DFT results

crystal  functional  d(Ga–Cl) of the new bond in the first product [Å]  Mayer bond order of the new Ga-Cl bond in the first product  charge on Ga in the first product from Hirshfeld population analysis [e]  r(Sn–F) for the bond formed in the second product [Å]  Mayer bond order of the new Sn-F bond in the second product  q(Sn) (Hirshfeld, second product) [e]
gas-phase formation of GaClF2 and SnCl3F from GaF3 and SnCl4 via ligand exchange  ωB97X-D3(BJ)  2.09  1.22  0.72  1.89  0.87  0.65